Simulation summary

formula	symmetry	theory	G_VRH [GPa]	Young's modulus (Voigt–Reuss–Hill average) [GPa]	energy relative to the Pm-3m phase [meV atom⁻¹]
Mg3ZnO4	Cmmm	rigid-ion Morse (force field)	103.6	259.1	-1.14